Calculated properties

ordered In₀.₈Ga₀.₂As (Imm2) by SevenNet-0 (machine-learned potential) → B0 43 GPa